DFT-r2SCAN gives SrAg₄In in F4̄3m, #216 a permittivity at 633 nm (ε1) of -15 and a permittivity at 633 nm (ε2) of 26.
DFT-r2SCAN predicts that Ca2Cu3Al in P63/mmc has a permittivity at 633 nm (ε1) of -10 and a permittivity at 633 nm (ε2) of 17.
DFT-r2SCAN gives CaPdGaSn in R3m, #160 a permittivity at 633 nm (ε1) of -6.2 and a permittivity at 633 nm (ε2) of 14.
DFT-r2SCAN predicts that La₂Cu₂Zn in C2/c, #15 has a permittivity at 633 nm (ε1) of -12 and a permittivity at 633 nm (ε2) of 17.
DFT-r2SCAN predicts that La₂Pd₄Zn₃Al in P4̄m2, #115 has a permittivity at 633 nm (ε1) of -6.4 and a permittivity at 633 nm (ε2) of 13.
DFT-r2SCAN gives Pd₆Pt₅In in Cmmm, #65 a permittivity at 633 nm (ε1) of -17 and a permittivity at 633 nm (ε2) of 19.
DFT-r2SCAN predicts that TaCuGaAl in Pmmm, #47 has a permittivity at 633 nm (ε1) of 7.3 and a permittivity at 633 nm (ε2) of 17.
DFT-r2SCAN gives Sc6Ge2AsSe3 in C2/m a permittivity at 633 nm (ε1) of 5.3 and a permittivity at 633 nm (ε2) of 14.
DFT-r2SCAN gives Mg₂RhAg in P4/mmm, #123 a permittivity at 633 nm (ε1) of -14 and a permittivity at 633 nm (ε2) of 12.
DFT-r2SCAN predicts that body-centered tetragonal protactinium has a permittivity at 633 nm (ε1) of -24 and a permittivity at 633 nm (ε2) of 29.
DFT-r2SCAN gives Sc₆P₂S₃ in C2/m, #12 a permittivity at 633 nm (ε1) of -3.9 and a permittivity at 633 nm (ε2) of 7.0.
DFT-r2SCAN gives BaAuZn in C2/m, #12 a permittivity at 633 nm (ε1) of -5.9 and a permittivity at 633 nm (ε2) of 13.